Calculated properties

- Pd4AgInSi (space group P4/mmm): DFT-PBEsol net magnetization 0.00 μB per atom
- tetragonal ThNBr (space group P4/nmm, no. 129): DFT-r2SCAN net magnetization 0.00 μB per atom
- rhombohedral LuPaO4 (space group R-3m, no. 166): DFT-r2SCAN net magnetization 0.00 μB per atom
- cubic Th3AlC (space group Pm-3m, no. 221): DFT-r2SCAN net magnetization 0.00 μB per atom